First-principles data

rVV10 predicts that PbGeBr4 in P2/m has an arithmetic mean of the Voigt and Reuss shear moduli of 9.03 GPa, an E_Hill of 23.50 GPa, a ΔE (vs. C2 phase) of 0.300 meV atom⁻¹ and a Voigt-Reuss-Hill Poisson ratio ν_VRH of 0.301.
PET-OMat-S (machine-learned potential) predicts that Nb₂TiMo intermetallic in #123 has an arithmetic mean of the Voigt and Reuss shear moduli of 26.60 GPa, an E_Hill of 75.58 GPa, a C11 of 250.8 GPa, a C12 of 126.9 GPa, a C13 of 118.1 GPa and a C33 of 209.4 GPa.
PET-MAD-S 1.6 (machine-learned potential) predicts that HfZrAg intermetallic in #71 has an arithmetic mean of the Voigt and Reuss shear moduli of 46.43 GPa, an E_Hill of 120.7 GPa, a highest Γ-point phonon frequency of the simulation cell of 198.6 cm-1, a ΔE relative to the P4/mmm configuration of -0.423 meV atom⁻¹, a Voigt-Reuss-Hill Poisson ratio ν_VRH of 0.300 and a longitudinal sound speed in the polycrystalline material of 4.029 km/s.
MACE-MPA-0+D3(BJ) (machine-learned potential) gives InSiS₃ in #162 an arithmetic mean of the Voigt and Reuss shear moduli of 17.65 GPa, an E_Hill of 44.97 GPa, a C11 of 113.9 GPa, a C12 of 37.80 GPa, a C13 of 9.60 GPa and a C33 of 29.55 GPa.